First-principles data

crystal; space group; case; method; remark; result
Cu2STe; I-42d; -; r2SCAN; -; "elastic constant C33 86.78 GPa; elastic constant C44 18.17 GPa; Poisson's ratio (Voigt–Reuss–Hill average) 0.429; longitudinal sound speed in the polycrystalline material 3.983 km s⁻¹; polycrystalline shear wave velocity 1.405 km s⁻¹; θD from elastic constants 173.1 K"
S; I4/mmm, No. 139; under 2 GPa; rVV10; -; softest optical mode frequency at q = 0 (negative if unstable) 188.7 cm-1
Ga6AlN2As5; Cm; -; LDA; doubtful: the gap is so narrow that the bands may be crossed or inverted; computed lowest direct bandgap 0.066 eV
Ti₆O; P3̄1c, No. 163; ε_biax = +3.6% in the (101̄0) plane, all other strains zero; r2SCAN; -; "mean density of states in a window of roughly ±0.4 eV centred on EF 0.840 states/eV per atom; E_strained − E_unstrained 34.42 meV atom⁻¹; average in-plane stress (σxx + σyy)/2 (tensile > 0) 9.694 GPa"